Simulation summary

Within DFT-r2SCAN, CuAuSn (space group I4/mmm) is found to have an electrical resistivity at 300 K of 11 uOhm cm.

Within DFT-r2SCAN, Ba$_2$O$_5$Sc$_2$ (space group Pnma) (temperature: 300 K) is found to have an intragrain lattice thermal conductivity along a for a grain size of 100 nm of 2.5 W/m·K, a κ$_L$ along b in a single 100 nm grain of 1.7 W/m·K and a lattice contribution to the thermal conductivity along c within one grain of size 100 nm of 2.0 W/m·K.

Within DFT-r2SCAN, P$_2$SnZn (space group P-4m2) (temperature: 600 K) is found to have a Λ$_{median}$ of heat-carrying phonons of 190 nm, a κ-weighted median phonon speed of 2.7 km/s and a median relaxation time of heat-carrying phonons of 67 ps.

MgZnPdF6 (space group P-31c) (at 300 K) was studied in DFT-r2SCAN, where its Λ$_{median}$ of heat-carrying phonons equals 41 nm, its κ-weighted median phonon speed equals 2.7 km/s and its median relaxation time of heat-carrying phonons equals 11 ps.

Within DFT-r2SCAN, Ba$_3$O$_2$S (space group P-3m1) is found to have an ion-clamped dielectric constant of 4.24, a vibrational part of the static dielectric constant of 39.7, an index of refraction of 2.06, a double refraction of 0.004, an electronic zero-frequency reflectivity R(0) of 0.120 and an α$_e$ of 18.4 Å³ per formula unit.

Within r2SCAN+SOC, positive charge carriers (holes) in 2H-MoSSe (space group P6$_3$mc) (remark: The undoped crystal's own electrons and holes change the coefficient by 10 μV/K or more up to 10¹⁸ per cm³ at 900 K, and the second set's often at heavier doping and lower temperature too. Those values hang on the gap, and on giving electrons and holes the same relaxation time. r2SCAN usually makes a gap too narrow. HSE06 gives these bands a gap of 1.35 eV) is found to have a Seebeck coefficient at 600 K and a carrier concentration of 1e+18 cm⁻³ of 561 μV K⁻¹, a Seebeck coefficient at 600 K and a carrier concentration of 1e+19 cm⁻³ of 364 μV K⁻¹, a Seebeck coefficient at 600 K and a carrier concentration of 1e+20 cm⁻³ of 179 μV K⁻¹ and a Seebeck coefficient at 600 K and a carrier concentration of 1e+21 cm⁻³ of 57 μV K⁻¹.

zinc-blende AgI was studied in r2SCAN+rVV10 and r2SCAN, where its maximum TSM electromechanical coupling k² equals 12.6 %, its maximum e$_{31}$,f equals 0.31 C/m² and its largest piezoelectric energy harvesting (PEH) figure of merit equals 1.7 GPa.

AuCa (space group Cmcm) was studied in PBEsol+SOC, where its Drude plasma energy equals 4.7 eV, its square root of the mean-square Fermi velocity equals 0.51 ×10⁶ m/s, its ħω_ln equals 9.6 meV, its ħω̄_2 equals 13 meV, its product λ⟨ω²⟩ of electron-phonon coupling strength and mean-square phonon energy equals 64 meV² and its median phonon energy weighted by α²F(ω)/ω equals 9.5 meV.